First-principles data

a-InGaZnO4 obtained at a quenching rate of 3 K ps⁻¹, O atom (bonded to 1 In, 1 Ga and 1 Zn; 3.10 Å from the defect) at an O vacancy (charge +2; the missing O was bonded to 2 In, 1 Ga and 1 Zn; nearest metals Zn at 2.0 Å, In at 2.4 Å, Ga at 2.6 Å, In at 2.8 Å and Zn at 3.2 Å)
functional: HSE06 on r2SCAN geometries
remark: such values missed their lab check; a learned potential made the glass
C_Q (e²qQ/h) of ¹⁷O: 5.50 MHz